Compound, Theory, Remark, Dissociation energy at 0 K [eV]
gas-phase dissociation MgH(NMe2) → MgH + NMe2, B2GP-PLYP-D3(BJ)//ωB97X-D3(BJ), not checked against measurements, 2.93
the gas-phase dissociation Hf(NMe2)3(OMe) → Hf(NMe2)3 + OCH3, B2GP-PLYP-D3(BJ)//ωB97X-D3(BJ), not checked against measurements, 5.36